crystal  space group  case  method  E_f [eV]
hexagonal Y6RuSb2  #189  neutral V(Y) (11-fold site), 27-atom cell, from the pure elements  PET-OMAD-S (machine-learned potential)  1.95